First-principles data

Compound & Space group & Theory & ρ [g cm⁻³] & Energy above the lowest-energy combination of other phases [meV per atom] & Atomisation energy per atom [eV per atom] \\
\hline
ScInTe3 & C2/m & r2SCAN+rVV10 & 5.45 & 63 & 3.74 \\